DFT results

Formula & Space group & Theory & Result \\
\hline
Pt-Cu-Al compound PtCu$_4$Al$_2$ & C2/m & r²SCAN & enthalpy of formation -0.37 eV atom⁻¹ \\
zinc-blende sodium chloride & - & r2SCAN+rVV10, for one domain at 0 K & unsigned longitudinal piezoelectric modulus d in the c direction 0.0 pC/N \\